Calculated properties

anatase TiO2(001) hydroxylated to 4.7 terminal OH groups/nm², surface Ti atom (bonded to 6 O; 1.4 Å below the adsorbate-free surface's top heavy atom) beside the adsorbed product of the step O-H* + Ti(OEt)4 → O-Ti(OEt)3* + EtOH, surface coverage 0.78 nm⁻² by r²SCAN ΔSCF on r²SCAN+rVV10 geometries (remark: its lab check passed, but had no case like this; the real surface's full reconstruction is left out; its calibration, in a metal, may not carry over; the product may have lower forms; less sure for a transition metal in a compound) → Ti 2p3/2 core ionization energy (relative to the vacuum level of the surface with no adsorbate, calibrated using one experimental peak) 463.11 eV